DFT results

Q: What does DFT-PBEsol give for the band of the bend of OH bonded to Al (the lower in wavenumber of 2 such; one mode per cell) at the reacting site after the step O-H* + MoO2Cl2 → O-MoO2Cl* + HCl on (10-10) surface of AlN with one OH group bonded to each outermost aluminum and one hydrogen atom to each outermost nitrogen (0.9 nm² cell) (remark: not checked against measurements; the product may have lower forms; rough, from few k-points)?
A: The IR band intensity per simulation cell (sum over both field directions parallel to the surface) is 130 km/mol.

Q: What does rev-vdW-DF2 give for the band of the Hf-N stretch of N bonded to two C and Hf (mixed with the rock of CH3 bonded to N; symmetric N-C stretch of CH3 bonded to N; one mode per cell) at the reacting site after the step Hf(NMe2)4 → Hf(NMe2)3* + NMe2* on p(2×2) asymmetric-dimer phase of bare Ge(100) (1.3 nm² cell) (remark: not checked against measurements; the product may have lower forms)?
A: The IR intensity per cell with the field normal to the surface is 2.6 km/mol.

Q: What does DFT-PBEsol give for the band of the O-H stretch of hydrogen-bonded OH2 bonded to Mg (one mode per cell) at the reacting site before the step Mg-O-H* + Hf(NMe2)4 → Mg-O-Hf(NMe2)3* + HNMe2 (earlier: MgCp2 binds at O-H and loses Cp as CpH, then H2O replaces the grafted group's Cp with OH, releasing CpH) on OH-terminated α-cristobalite SiO2(101) with 4.9 single Si-OH groups per nm² (1.6 nm² cell) (remark: not checked against measurements; other bonds also changed, which the equation doesn't show; rough, from few k-points)?
A: The IR band intensity per simulation cell (sum over both field directions parallel to the surface) is 1200 km/mol.

Task: estimate the r²SCAN+rVV10 result for the band of the twist of BH2 bonded to two Ge (one mode per cell) at the reacting site after the step BH3(g) + H* → BH2* + H2(g) (at a surface Ge atom next to Ge) on H-covered Si(001)-2×1 (2.4 nm² cell) (remark: not checked against measurements; the product may have lower forms).
Answer: IR intensity per cell with the field normal to the surface 0.0 km/mol

Q: What does r²SCAN+rVV10 give for the band of the twist of NH2 bonded to two Hf (mixed with the wag of NH2 bonded to two Hf; one mode per cell) at the reacting site after the step N-H* + HfCl4 → N-HfCl3* + HCl on aminated monoclinic HfO2(001), with 3.8 bridging NH2 and 3.8 bridging OH per nm² (1.1 nm² cell) (remark: not checked against measurements; the product may have lower forms)?
A: The IR intensity per cell with the field normal to the surface is 0.1 km/mol.

Task: estimate the r²SCAN+rVV10 result for the band of the wag of NH2 bonded to Ga (mixed with the rock of NH2 bonded to Ga; the higher in wavenumber of 2 such; one mode per cell) at the reacting site after the step N-H* + HfCl4 → N-HfCl3* + HCl on (10-10) surface of GaN with one NH2 group bonded to each outermost gallium and one hydrogen atom to each outermost nitrogen (1.0 nm² cell) (remark: not checked against measurements; the product may have lower forms).
Answer: IR intensity per cell with the field normal to the surface 1.4 km/mol

Task: estimate the DFT-PBEsol result for the band of the antisymmetric Si-C stretch of CH3 bonded to Mo and Si (one mode per cell) at the reacting site before the step F* + SiMe3* → SiMe3F (earlier: SiMe3F dissociates at its bond to F) on uncovered (110) face of molybdenum (1.1 nm² cell) (remark: not checked against measurements).
Answer: IR intensity per cell with the field normal to the surface 0.0 km/mol

Task: estimate the rev-vdW-DF2 result for the band of the symmetric Ti-O stretch of O bonded to three Ti (the lower in wavenumber of 2 such; 11 modes per cell) on TiN(111), with a full layer of O in the places of the next N (0.9 nm² cell) (remark: not checked against measurements; an idealized termination).
Answer: IR intensity per cell with the field normal to the surface 0.0 km/mol

Task: estimate the r²SCAN+rVV10 result for the band of the symmetric Ru-O stretch of O bonded to C and three Ru (mixed with the skeletal bend at Ru bonded to O and 9 Ru; motion of the slab's own bonds; one mode per cell) at the reacting site before the step OMe* + H* → MeOH (earlier: MeOH dissociates at a bond to H) on uncovered (0001) face of ruthenium (1.0 nm² cell) (remark: not checked against measurements).
Answer: IR intensity per cell with the field normal to the surface 0.8 km/mol

Q: What does DFT-PBEsol give for the band of the rock of CH3 bonded to N (mixed with the N-C stretch of CH2 bonded to C and N; N-C stretch of CH3 bonded to N; the 2nd highest in wavenumber of 3 such; 6 modes per cell) at the reacting site after the step Hf(NEtMe)4 → Hf(NEtMe)3* + NEtMe* on bare β-Si3N4(0001) (1.5 nm² cell) (remark: not checked against measurements; the product may have lower forms)?
A: The IR intensity per cell with the field normal to the surface is 5.4 km/mol.

Q: What does DFT-PBEsol give for the band of the bend of OH bonded to two Zn (the lower in wavenumber of 2 such; one mode per cell) at the reacting site after the step O-H* + O-ZnEt* → (O)2Zn* + C2H6 (earlier: ZnEt2 binds at O-H and loses Et as C2H6) on amorphous InGaZnO4 with 6.9 OH per nm² (1.2 nm² cell) (remark: not checked against measurements; one small patch, and a learned potential made the glass; the product may have lower forms; less sure, as it couples to atoms that were held; rough, from few k-points)?
A: The IR band intensity per simulation cell (sum over both field directions parallel to the surface) is 170 km/mol.

Q: What does DFT-PBEsol give for the band of the bend of SiH bonded to two Ge and Si (2 modes per cell) at the reacting site after the step PH3(g) → PH2* + H* (at the two atoms of one dimer (bare Si and bare Si)) on clean Si0.25Ge0.75(001)-2×1 (2.5 nm² cell) (remark: not checked against measurements; the product may have lower forms; rough, from few k-points)?
A: The IR band intensity per simulation cell (sum over both field directions parallel to the surface) is 880 km/mol.

Task: estimate the rev-vdW-DF2 result for the band of the bend of CH bonded to two C and Ir (mixed with the skeletal bend at CH bonded to two C and Ir; the 6th highest in wavenumber of 6 such; one mode per cell) at the reacting site after the step Pt(MeCp)Me3 → Pt(MeCp)Me2* + Me* on uncovered (111) face of iridium (1.0 nm² cell) (remark: not checked against measurements; other bonds also changed, which the equation doesn't show; the product may have lower forms).
Answer: IR intensity per cell with the field normal to the surface 1.6 km/mol

Task: estimate the DFT-PBEsol result for the band of the antisymmetric C-H stretch of CH3 bonded to N (the higher in wavenumber of 2 such; 2 modes per cell) at the reacting site after the step SiMe3(NMe2) → SiMe3* + NMe2* on bare GaAs(110) (1.4 nm² cell) (remark: not checked against measurements; the product may have lower forms).
Answer: IR intensity per cell with the field normal to the surface 5.2 km/mol

Task: estimate the DFT-PBEsol result for the band of the antisymmetric Mo-O stretch of O bonded to In and Mo (one mode per cell) at the reacting site after the step MoO2Cl2 → MoO2Cl* + Cl* on bare InAs(110) (1.6 nm² cell) (remark: not checked against measurements; the product may have lower forms; rough, from few k-points).
Answer: IR band intensity per simulation cell (sum over both field directions parallel to the surface) 400 km/mol

Q: What does rev-vdW-DF2 give for the band of the C-H stretch of CH3 bonded to N (the higher in wavenumber of 2 such; 2 modes per cell) at the reacting site after the step SiMe3(NMe2) → SiMe3* + NMe2* on uncovered (111) face of rhodium (1.0 nm² cell) (remark: not checked against measurements; the product may have lower forms)?
A: The IR intensity per cell with the field normal to the surface is 26 km/mol.

Task: estimate the DFT-PBEsol result for the band of the O-H stretch of weakly hydrogen-bonded OH bonded to two Al (the lower in wavenumber of 2 such; one mode per cell) at the reacting site after the step O-SiMe3* + Al2Me6 → O-Al2Me5* + SiMe4 (earlier: SiMe3(NMe2) binds at O-H and loses NMe2 as HNMe2) on hydroxylated α-Al2O3(0001), with 15.3 bridging OH per nm² (1.4 nm² cell) (remark: not checked against measurements; the product may have lower forms; rough, from few k-points).
Answer: IR band intensity per simulation cell (sum over both field directions parallel to the surface) 69 km/mol

Task: estimate the DFT-PBEsol result for the band of the symmetric Si-C stretch of CH3 bonded to Si (one mode per cell) at the reacting site before the step SiMe3* → SiMe2* + Me* (earlier: SiMe3(NMe2) dissociates at its bond to NMe2) on uncovered (111) face of aluminum (1.1 nm² cell) (remark: not checked against measurements).
Answer: IR intensity per cell with the field normal to the surface 6.8 km/mol